Computed values

| Crystal | Symmetry | System | Functional | Remark | Result |
|---|---|---|---|---|---|
| WSi2 | I4/mmm | Fe migration by the interstitial mechanism | PBEsol on r2SCAN geometries | not checked against measurements; may not be converged with the cell's size; a lower path may be missing | transition-state solution energy of Fe, highest saddle, vs. elemental bulk Fe 6.19 eV |
| hexagonal TiB<sub>2</sub> | P6/mmm, No. 191 | rhenium interstitial migration | RPBE on r2SCAN geometries | not checked against measurements; may not be converged with the cell's size | transition-state solution energy of Re, highest saddle, vs. elemental bulk Re 13.17 eV |
| hexagonal TaN | P-62m, No. 189 | vanadium interstitial migration | PBEsol on r2SCAN geometries | not checked against measurements; may not be converged with the cell's size | transition-state solution energy of V, highest saddle, vs. elemental bulk V 8.88 eV |
| cubic W | Pm-3n, No. 223 | silver interstitial migration | r²SCAN | not checked against measurements | transition-state solution energy of Ag, highest saddle, vs. elemental bulk Ag 10.17 eV |
| tetragonal IrO<sub>2</sub> | P4<sub>2</sub>/mnm, No. 136 | indium interstitial migration | r²SCAN | not checked against measurements; a structure wasn't relaxed in its final electronic state | transition-state solution energy of In, highest saddle, vs. elemental bulk In 4.14 eV |